{"formula": "Ag3Cd2BiO6", "sg": "C2/m", "case": "-3% biaxial strain in the (010) plane", "xc": "HSE12", "remark": "doubtful", "calculated E_g [eV]": 1.32}
{"formula": "Rh₅Mo", "sg": "P6̄2m", "case": "on the lattice of MoPd5", "xc": "HSE06", "calculated E_g [eV]": 0.00}
{"formula": "MoSi2-type AlAu₂", "case": "-0.8% uniaxial strain along [110]", "lab value": "unstrained AlAu2 (phase not stated): band gap 0 eV (metallic, no gap)", "xc": "HSE06", "calculated E_g [eV]": 0.00}
{"formula": "GaAgSeTe", "sg": "Cc", "case": "at 1.5 GPa", "xc": "PBEsol", "calculated E_g [eV]": 0.30}
{"formula": "ordered InSeBr₀.₅I₀.₅", "sg": "Cm", "case": "on the lattice of In2Te2BrI", "xc": "HSE06+D3", "calculated E_g [eV]": 2.41}
{"formula": "ordered Hg₀.₂₅Zn₀.₇₅S₀.₅Te₀.₅", "sg": "P3m1", "xc": "r²SCAN", "calculated E_g [eV]": 0.00}
{"formula": "Ir₂FeMo", "sg": "I4̄m2", "xc": "r²SCAN", "calculated E_g [eV]": 0.00}
{"formula": "PdCu₅Ti₂", "sg": "I4/mmm", "xc": "HSE06", "calculated E_g [eV]": 0.00}